Calculated properties

r2SCAN+rVV10 gives Rb₂HfO₃ (space group Cmcm, no. 63) a mean atomic volume of 18.9 Å^3/atom.